Simulation summary

At the r²SCAN+U level, CoF2 (P4_2/mnm) shows a formation energy per atom of -2.36 eV per atom. In experiments on it, the formation enthalpy is -692 kJ/mol (single crystal, 298 K). According to DFT-r2SCAN, Tb5Au2Sb (I4/mcm) has a formation energy per atom of -0.89 eV per atom. According to DFT-r2SCAN, LuNi4P2 (P42/mnm) has a formation energy per atom of -0.86 eV per atom. According to r²SCAN+rVV10, KSe2I4 (P1) has a formation energy per atom of -0.44 eV per atom. According to r²SCAN+rVV10, C18H16FNO (P2_1) has a formation energy per atom of -0.07 eV per atom. According to DFT-r2SCAN, SrNiSnAs (Cmcm) has a formation energy per atom of -0.68 eV per atom. At the r²SCAN+rVV10 level, Li2NbBr6 (R-3) shows a formation energy per atom of -1.34 eV per atom. At the DFT-r2SCAN level, KCd2F6 (P-31m) shows a formation energy per atom of -2.26 eV per atom. At the DFT-r2SCAN level, HfRuAl5 (P4/mmm) shows a formation energy per atom of -0.53 eV per atom. According to DFT-r2SCAN, CaPdPt3B (P6/mmm) has a formation energy per atom of -0.72 eV per atom. According to DFT-r2SCAN, ScFe6Sn6 (P6/mmm) has a formation energy per atom of -0.06 eV per atom. At the r²SCAN+rVV10 level, Ba2MnHfTe5 (Cmc2_1) shows a formation energy per atom of -1.37 eV per atom.